DFT results

r2SCAN+D3(BJ)-ATM run on Mg2Cd2ZnS5 [Imm2] finished: theoretical VBM–CBM gap = 2.56 eV
TASK run on Mg2AgGaSe2S2 [Fmm2] finished: theoretical VBM–CBM gap = 3.22 eV
hybrid DFT (HSE06) run on (10-10)-oriented NiCu2Zn3 surface [No. 164], 7.1 Å film finished: theoretical VBM–CBM gap = 0.00 eV
PBEsol+U run on SrCuInS3 [P21/m], (001) surface, 8.1 Å film finished: theoretical VBM–CBM gap = 0.66 eV
HISS run on (001)-oriented WNiSi surface [No. 62], 13.9 Å film finished: theoretical VBM–CBM gap = 0.00 eV
DFT (PBEsol) run on (110)-oriented Ti5MnRh4 surface [No. 123], 6.3 Å film finished: theoretical VBM–CBM gap = 0.00 eV
HSEsol run on Ga3Al2P5 [Imm2] finished: theoretical VBM–CBM gap = 2.19 eV
HSE03 run on Ru2Al3Ga [C2] finished: theoretical VBM–CBM gap = 0.43 eV
hybrid DFT (HSE06) run on GdPtP [P-6m2], (11-20) surface, 10.3 Å film finished: theoretical VBM–CBM gap = 0.00 eV
r2SCAN+SOC run on (100)-oriented Hf4NbC5 surface [No. 87], 3.6 Å film finished: theoretical VBM–CBM gap = 0.00 eV
r2SCAN-L run on ScZn2 [No. 194] finished: theoretical VBM–CBM gap = 0.00 eV
hybrid DFT (HSE06) run on Ta2CrSe6 [C2/m], sheet, 1 layer finished: theoretical VBM–CBM gap = 0.00 eV
rev-vdW-DF2 run on ordered GaTe0.5S0.5 [No. 164], sheet, 1 layer finished: theoretical VBM–CBM gap = 0.83 eV
hybrid DFT (HSE06) run on (110)-oriented MgZrIrIn surface [No. 216], 6.9 Å film finished: theoretical VBM–CBM gap = 0.00 eV
DFT (PBEsol) run on Rh2NiAl3 [No. 123] finished: theoretical VBM–CBM gap = 0.00 eV
DFT (r2SCAN) run on (110)-oriented Fe2CoNi4 surface [No. 139], 5.2 Å film finished: theoretical VBM–CBM gap = 0.00 eV
hybrid DFT (HSE06) run on In5Te2SeS2 [No. 166] finished: theoretical VBM–CBM gap = 0.00 eV
DFT (PBEsol) run on (11-20)-oriented SrRuNiO6 surface [No. 149], 5.0 Å film finished: theoretical VBM–CBM gap = 0.25 eV
hybrid DFT (HSE06) run on Cd3Hg2S3Se2 [C2] finished: theoretical VBM–CBM gap = 1.12 eV
DFT (PBEsol) run on CoNiInSb [P21], (100) surface, 9.7 Å film finished: theoretical VBM–CBM gap = 0.00 eV
hybrid DFT (HSE06) run on (100)-oriented Sr2MnTeO6 surface [No. 87], 11.2 Å film (remark: not the ground state) finished: theoretical VBM–CBM gap = 1.79 eV
HSE03 run on GdPdSb, (10-10) film, about 8 Å thick, with Ni for the outermost Pd (remark: doubtful) finished: theoretical VBM–CBM gap = 0.31 eV
HSE12s run on ordered PtSe1.5Te0.5 [No. 6] finished: theoretical VBM–CBM gap = 0.00 eV
hybrid DFT (HSE06) run on In3Ga2As2Sb3 [I-4m2], (100) surface, 6.6 Å film finished: theoretical VBM–CBM gap = 0.34 eV